DFT results

## HfLi<sub>2</sub>Cl<sub>6</sub> (R-3, No. 148)
HSE06 results
theoretical band gap: 5.49 eV

## TiAg<sub>3</sub>TlSe<sub>4</sub> (P-43m, No. 215)
r2SCAN+rVV10 results
net magnetic moment: 0.00 μB per atom